Simulation summary

monoclinic Ti₁₀B₅CSi₄ (space group Pm, No. 6), +1% [100] uniaxial strain | DFT (r2SCAN) | density of states within about 0.4 eV of the Fermi energy: 0.434 states/eV per atom | total energy per atom referenced to zero strain: 0.617 meV per atom | uniaxial stress σ (positive in tension): 1.799 GPa
monoclinic PtI₂Br (space group C2/c, No. 15), +2% isotropic strain within the (001) plane | hybrid DFT (HSE06) | mean atomic volume: 37.2 A^3/atom
monoclinic Sr₂CaZr₃O₉ (space group Pm, No. 6) | MACE-MPA-0 (machine-learned potential) | mean atomic volume: 14.0 A^3/atom
monoclinic ordered Cd₀.₂Zn₀.₈Se₀.₆Te₀.₄ (space group Cm, No. 8) | B3PW91 | theoretical VBM–CBM gap: 1.89 eV
orthorhombic AlMoN₂ (space group Pmma, No. 51) | DFT (LDA) (remark: doubtful: it includes the strain energy of another functional's geometry) | ΔEf: -1.12 eV atom⁻¹
tetragonal Fr₂NiH₄ (space group I4/mmm, No. 139), pressure: 4.5 GPa | DFT (LDA) (remark: doubtful) | orientationally averaged effective hole mass (harmonic average): 5.009 m₀
tetragonal NaHS (space group P4/nmm, No. 129) | r2SCAN+D4 | ΔEf: -0.82 eV atom⁻¹ [expt.: NaHS (R-3m): formation enthalpy -237.23 kJ/mol (298 K)]
monoclinic C₁₄H₂₄N₂NiO₁₅P₄ (space group C2/c, No. 15), pressure: 1.5 GPa | M08-SO | highest spin moment of any atom: 1.730 Bohr magnetons
tetragonal BaIrPb (space group P4/nmm, No. 129), pressure: 4 GPa | DFT-PBEsol | mean atomic volume: 26.1 A^3/atom
hexagonal ZrCu₂Sb (space group P6₃/mmc, No. 194) | PET-OMat-S (machine-learned potential) (remark: doubtful: the cell is unstable against strain in DFT) | C11: 69.19 GPa | C12: 185.6 GPa | C13: 77.58 GPa | C33: 133.6 GPa | C44: 24.23 GPa
rhombohedral RbFeF₆ (space group R3̄, No. 148) | DFT-PBEsol | mean atomic volume: 15.3 A^3/atom
Al6AsN5 (space group Cm) | PET-MAD-S 1.6 (machine-learned potential) | ΔEf: -1.22 eV atom⁻¹
cubic Nb₆InSn (space group Pm3̄, No. 200) | HSEsol | theoretical VBM–CBM gap: 0.00 eV
orthorhombic CH₃Cl (space group Cmc2₁, No. 36), pressure: 6 GPa | PET-OMAD-S+D3(BJ) (machine-learned potential) | mean atomic volume: 8.2 A^3/atom
tetragonal CoIn₂S₄ (space group I4̄, No. 82) | MACE-MPA-0 (machine-learned potential) (remark: without LO-TO splitting) | ω_max(Γ): 292 cm-1
tetragonal Pb₂Cd₃SeTe₄ (space group I4mm, No. 107), fixed Pb₂Zn₃SeTe₄ cell | SG4 | density of states within about 0.2 eV of the Fermi energy: 0.201 states/eV per atom